Q: What does HSE06 + spin-orbit coupling give for n-type conduction in RbLi2(NH2)3 [Cmcm]?
A: The thermopower at 600 K for a doping level of 1e+18 cm⁻³ is -492 uV/K, the thermopower at 600 K for a doping level of 1e+19 cm⁻³ is -297 uV/K and the thermopower at 600 K for a doping level of 1e+20 cm⁻³ is -124 uV/K.

Q: What does r2SCAN and r2SCAN+rVV10 give for ScInSe<sub>3</sub> [Cmc2<sub>1</sub>, no. 36]?
A: The index of refraction for a-polarized light is 3.046, the refractive index for polarisation parallel to the b-axis is 2.472 and the n (E ∥ c) is 2.994.